According to HISS, Nb$_{5}$MnPt$_{4}$ (space group P4/mmm) (same cell size and shape as Nb$_{5}$MnRh$_{4}$) has a calculated band gap of 0.0 eV.
At the DFT (PBEsol) level, Pb$_{3}$CdTe$_{4}$ (space group R$\bar{3}$m) (+1.2% biaxial strain parallel to (0001)) shows a calculated band gap of 0.4 eV.